Compound  Space group  System  Theory  Remark  Energy of formation [eV]
monoclinic Fe4Mn2Ni5Pd  #10  neutral Fe-site vacancy (VFe) (next to 2 Fe, 2 Mn and 8 Ni), vs. pure elements, 24 atoms/cell  PET-OMat-S (machine-learned potential)  -  1.51
monoclinic ordered Mg0.75Zn0.25O  #15  neutral Mg-site vacancy (VMg) (site 1 of 2), vs. pure elements, 32 atoms/cell  HSE  doubtful: it includes the strain energy of another functional's geometry  9.77
ZrSnS3Se  Imm2  neutral Se vacancy, 24-atom cell, from the pure elements  GGA-PBEsol  -  1.53
hexagonal Br3CsMg  #194  neutral Cs-site vacancy (VCs), vs. pure elements, 30 atoms/cell  GAM  -  4.63
monoclinic GeSi11Sn2  #8  neutral Si-site vacancy (VSi) (site 3 of 11), vs. pure elements, 42 atoms/cell  LDA  doubtful: it includes the strain energy of another functional's geometry  1.39
Ta5B2P  Fmmm  neutral Ta vacancy (4-fold site), 32-atom cell, from the pure elements  GGA-PBEsol  -  3.13
rhombohedral BMg2Ni3  #166  neutral Ni on the Mg site (NiMg), vs. pure elements, 24 atoms/cell  GGA-PBEsol  -  0.71
Ca3LaZn8  P3  neutral Zn vacancy (site 1 of 4), 36-atom cell, from the pure elements  GGA-PBEsol  -  1.55
trigonal Cr2N5TiW2  #156  neutral W-site vacancy (VW) (site 1 of 2), vs. pure elements, 40 atoms/cell  HSE  doubtful: it includes the strain energy of another functional's geometry  -6.07
orthorhombic ordered In0.25Ga0.75Sb  #25  neutral Sb-site vacancy (VSb) (next to 4 Ga), vs. pure elements, 32 atoms/cell  SCAN+rVV10  doubtful: it includes the strain energy of another functional's geometry  3.47
monoclinic ordered CdS0.75Se0.25  #6  neutral S-site vacancy (VS) (site 3 of 3), vs. pure elements, 32 atoms/cell  MACE-MPA-0 (machine-learned potential)  -  2.72
tetragonal Ca4InSb  #123  neutral In-site vacancy (VIn), vs. pure elements, 24 atoms/cell  GGA-PBEsol  -  2.29
cubic ordered Ba0.5Sr0.5Mg2  #216  neutral Ba-site vacancy (VBa), vs. pure elements, 24 atoms/cell  r2SCAN+SOC  doubtful  1.84
hexagonal B4MnTa  #191  neutral B on the Mn site (BMn), vs. pure elements, 48 atoms/cell  PET-OMat-S (machine-learned potential)  -  3.58
tetragonal F5K2NaOTi  #107  neutral Na on the K site (NaK), vs. pure elements, 30 atoms/cell  MACE-MPA-0 (machine-learned potential)  -  0.68
rhombohedral Pb7Se6Te  #166  neutral Se-site vacancy (VSe) (site 2 of 3), vs. pure elements, 42 atoms/cell  HSE  -  2.47
orthorhombic ordered W0.5Mo0.5Rh  #25  neutral Mo-site vacancy (VMo), vs. pure elements, 32 atoms/cell  SevenNet-l3i5 (machine-learned potential)  -  1.20
orthorhombic ordered In0.5Ga0.5S0.5Se0.5  #31  neutral S-site vacancy (VS), vs. pure elements, 32 atoms/cell  r²SCAN  doubtful: it includes the strain energy of another functional's geometry  2.48
monoclinic ordered ScP0.25As0.25Sb0.5  #10  neutral As on the P site (AsP), vs. pure elements, 32 atoms/cell  r²SCAN  -  0.12
tetragonal NbRu2Zr  #123  neutral Nb on the Zr site (NbZr), vs. pure elements, 32 atoms/cell  r²SCAN  -  0.99
rhombohedral IrKLi6O6  #166  neutral O-site vacancy (VO), vs. pure elements, 28 atoms/cell  GGA-PBEsol  -  4.12
triclinic HgS4Se2Zn5  #1  neutral Hg on the S site (HgS) (site 1 of 4), vs. pure elements, 24 atoms/cell  LAK  doubtful: it includes the strain energy of another functional's geometry  5.40
Cd5S4Se  R-3m  neutral Se-on-Cd antisite (site 3 of 3), 30-atom cell, from the pure elements  HSE  doubtful: it includes the strain energy of another functional's geometry  2.36
hexagonal N4NbTa2Zr  #187  neutral H at an interstitial site (H(i)), vs. pure elements, 32 atoms/cell  GGA-PBEsol  -  0.75